First-principles data

anatase TiO2 (I41/amd) containing 1.8×10²¹ cm⁻³ substitutional F on O sites (3.12% site fraction), periodic array of neutral dopants, at the undoped r2SCAN lattice, no spin-orbit coupling
functional: HSE06 on r²SCAN geometries
remark: not checked against measurements
electron Fermi energy (EF − Ec) from the unperturbed host band structure at the same carrier concentration: 0.495 eV
density of states at EF with the host bands unperturbed and EF shifted to give the same electron concentration: 7.6e+21 per eV per cm³

freestanding (001)-oriented Hf0.5Zr0.5O2 thin film 6 cation layers thick, cut from the ferroelectric orthorhombic Pca2_1 phase, polar axis c, Hf and Zr in alternate planes, with 1 × (O replaced by N on the positive face and H⁺ added on the negative face) per 26 Å² cell
functional: HSE06 on r²SCAN+rVV10 geometries
remark: not checked against measurements; rough, as the bare film leaves this phase
reaction energy per pair of surface charges added to the bare film, consuming NH3 and releasing H2O (negative = favorable): 3.061 eV

freestanding (101)-oriented HfO2 thin film 8 cation layers thick, cut from the ferroelectric orthorhombic Pca2_1 phase, polar axis c, with 2 × (F⁻ added on the positive face and O replaced by F on the negative face) per 36 Å² cell
functional: r²SCAN+rVV10
remark: not checked against measurements; it may have no barrier to the lower form; only metastable; the k-mesh can miss a band edge
electron affinity E_vac − EC (bulk EC, surface with positive bound polarization charge): 2.99 eV
electron affinity E_vac − EC (bulk EC, surface with negative bound polarization charge): 2.47 eV

amorphous In-Zn oxide (In:Zn = 5:1), O atom (bonded to 3 In; 3.12 Å from the defect) at an O vacancy (charge +2; the missing O was bonded to 3 In; nearest metals In at 2.3 Å, In at 2.4 Å, In at 2.4 Å, In at 3.2 Å and In at 3.5 Å)
functional: DFT (r2SCAN)
remark: not checked against measurements; a learned potential made the glass; without the cell's charged background, about 0.2 eV higher per unit of positive charge; with the core hole its sign may differ
O 1s XPS binding energy shift (initial-state approximation) referenced to the mean of all O sites in the defect-free film: 0.10 eV
defect-induced initial-state shift in the O 1s binding energy of the same atom: 0.40 eV